Calculated properties

LDA on r²SCAN+rVV10 geometries run on Al on the Hf sublattice at the 180° domain boundary on (100) in polar orthorhombic Hf0.5Zr0.5O2 (Pca2_1, No. 29), with the tetragonal pattern reversed and the polar layers in register, cations ordered in planes that alternate along c, charge -1, defect at (0, 0, 0) of the non-polar parent's cell, one defect per 51 Å² of wall, wall moving with oxygen crossing the cation plane (remark: not checked against measurements; the wall slides freely from some places; uncorrected for its images' field, which can attract the wall) finished: highest overall climb for the wall to pass the defect (easier direction) = 0.445 eV, highest overall climb for the wall to pass the defect (harder direction) = 0.617 eV
PBEsol on r²SCAN+rVV10 geometries run on Sc substituting for Al paired with an N vacancy at the 180° domain wall on (10-10) in wurtzite AlN, zigzag inversion domain boundary (IDB*), charge state q = +1, defect at fractional coordinates (0.333, 0.667, 0) and (-0.333, 0.333, 0) of the non-polar parent cell, one defect per 93 Å² of wall, planar wall motion (remark: not checked against measurements; uncorrected for its images' field, which can attract the wall) finished: highest overall climb for the wall to pass the defect (easier direction) = 3.168 eV, highest overall climb for the wall to pass the defect (harder direction) = 3.199 eV